First-principles data

r2SCAN meta-GGA run on GaAl₂N₃ (Cmc2₁, #36), (010) surface plane finished: surface energy γ = 2.23 J/m2
r2SCAN meta-GGA run on ZrWMo (Imma, #74), (011) surface plane finished: surface energy γ = 3.14 J/m2
r2SCAN+rVV10 run on Ga₅P₃Se₃ (Pmm2, #25), (121) surface plane finished: surface energy γ = 0.90 J/m2
r2SCAN meta-GGA run on Pt₁₂Si₅ (I4/m, #87), (112) surface plane finished: surface energy γ = 1.41 J/m2
r2SCAN meta-GGA run on CaMg₂F₆ (P-31m, #162), (10-11) surface plane finished: surface energy γ = 0.66 J/m2
r2SCAN+rVV10 run on ruarsite (RuAsS) (P2₁/c, #14), (11-1) surface plane (remark: may be polar) finished: surface energy γ = 1.69 J/m2
r2SCAN meta-GGA run on TiCrAs₂ (P-3m1, #164), (10-12) surface plane finished: surface energy γ = 1.36 J/m2
r2SCAN meta-GGA run on Ca2FeMoO6 (P21/c), (11-3) surface (remark: perhaps lowered by a distortion) finished: surface energy γ = 1.08 J/m2
r2SCAN meta-GGA run on xenotime-type scandium arsenate, (310) surface plane finished: surface energy γ = 0.86 J/m2
r2SCAN meta-GGA run on CaYCuAs2 (P63mc), (21-30) surface finished: surface energy γ = 1.11 J/m2
r2SCAN meta-GGA run on Sc₅O (C2/c, #15), (10-1) surface plane finished: surface energy γ = 1.23 J/m2
r2SCAN+U run on FeTiTaO₆ (P4₂nm, #102), (110) surface plane finished: surface energy γ = 0.84 J/m2
r2SCAN+rVV10 run on SrLa₂Te₄ (I-42d, #122), (112) surface plane finished: surface energy γ = 0.65 J/m2
r2SCAN meta-GGA run on AlGeO₃ (P-31m, #162), (11-24) surface plane finished: surface energy γ = 1.60 J/m2
r2SCAN meta-GGA run on NaPbF₃ (Pnma, #62), (110) surface plane finished: surface energy γ = 0.38 J/m2
r2SCAN meta-GGA run on Ti₂ReB₂ (P4/mbm, #127), (111) surface plane finished: surface energy γ = 3.58 J/m2
r2SCAN+rVV10 run on neodymium diantimonide (Cmce, #64), (201) surface plane (remark: perhaps lowered by a distortion) finished: surface energy γ = 0.82 J/m2
r2SCAN+rVV10 run on In₄PbBi₃ (I4/mcm, #140), (213) surface plane finished: surface energy γ = 0.49 J/m2
r2SCAN meta-GGA run on Pd₈In₂As (P4/mmm, #123), (113) surface plane finished: surface energy γ = 1.25 J/m2
DFT (PBEsol) run on HfAu (Pm-3m, #221), (110) surface plane finished: surface energy γ = 1.65 J/m2
r2SCAN meta-GGA run on MgAg3Al (P21/c), (21-3) surface finished: surface energy γ = 0.90 J/m2
r2SCAN+rVV10 run on Ca₅Au₄ (P2₁/c, #14), (102) surface plane finished: surface energy γ = 0.83 J/m2
r2SCAN meta-GGA run on Rb₂OsO₅ (I4mm, #107), (112) surface plane finished: surface energy γ = 0.17 J/m2
r2SCAN+U run on double perovskite Ca₂NiWO₆, (11-3) surface plane finished: surface energy γ = 1.26 J/m2